amorphous In-Ga-Zn oxide (In:Ga:Zn = 2:1:3), O atom (bonded to 3 In and 1 Ga; to 2 In and 1 Ga without the defect; 3.70 Å from the defect) at interstitial H (charge +1; as a hydroxyl; nearest metals Zn at 2.5 Å, In at 2.7 Å, In at 2.7 Å, In at 2.7 Å and Zn at 2.9 Å) by HSE06 on r2SCAN geometries (remark: such values missed their lab check; a learned potential made the glass; includes a lasting rearrangement of the glass) -> C_Q(¹⁷O) -2.43 MHz
InGaZnO₄ in the amorphous phase, O atom (bonded to 2 Ga and 1 Zn; to 1 In and 2 Ga without the defect; 2.06 Å from the defect) at an O vacancy (charge +2; the missing O was bonded to 1 Ga and 3 Zn; nearest metals Zn at 2.1 Å, Zn at 2.1 Å, Ga at 2.1 Å, Zn at 2.3 Å and Ga at 3.1 Å) by HSE06 on r2SCAN geometries (remark: such values missed their lab check; a learned potential made the glass) -> C_Q(¹⁷O) 4.77 MHz